a-InGaZnO4 cooled at a rate of 270 × 10¹² K/s, Ga atom (bonded to 4 O; 3.86 Å from the defect) at interstitial H (charge -1; as a hydroxyl; nearest metals Ga at 2.5 Å, Ga at 2.6 Å, Zn at 2.6 Å, Ga at 2.8 Å and Zn at 2.9 Å)
functional: r2SCAN meta-GGA
remark: not checked against measurements; a learned potential made the glass; it may ionize in a larger cell; metals trap two of the electrons, and in HSE06 such forms are almost never as stable as charge +1; without the cell's charged background, about 0.2 eV higher per unit of positive charge; with the core hole its sign may differ
initial-state contribution to the Ga 1s binding energy shift from the average over Ga atoms in the defect-free film: -0.14 eV
initial-state chemical shift of the Ga 1s XPS binding energy from the same atom's defect-free value: 0.04 eV